Simulation summary

At the DFT-HSE06 level, KRb3Pt2H4 (space group P-4m2) shows a calculated band gap of 2.8 eV.
At the DFT-r2SCAN level, Cu2In4SbPTe4 (space group C222, #21) shows a lowest optical phonon at the zone centre (negative if imaginary) of 43.53 cm⁻¹.
At the DFT-HSE06 level, NbMoN (space group P4/nmm, #129) ((001)-plane biaxial strain: +2%, cell clamped out of plane) shows a calculated band gap of 0.0 eV.
According to PBE0, In3GaO6 (space group R3, #146) has a calculated band gap of 3.8 eV.
At the DFT-PBEsol level, CuAu2AsSe4 (space group I-42m, #121) shows a formation energy of 0.0 eV per atom.
At the SevenNet-l3i5 (machine-learned potential) level, Rh2AgIn3 (space group P4/mmm, #123) shows a volume of 18 Å³ per atom.
According to HSE12, Li5AgCu4 (space group Cmmm, #65) (-2.25% uniaxial strain parallel to [100]) has a density of states within about 0.2 eV of the Fermi level of 0.243 states/eV per atom and a uniaxial stress, positive in tension of -1.622 GPa.
According to DFT-PBEsol, K4InBr5 (space group I4/m) has a mean electronic relative permittivity of 3.235, a long-wavelength refractive index (mean over directions) of 1.799 and a birefringence (extraordinary less ordinary index) of 0.096.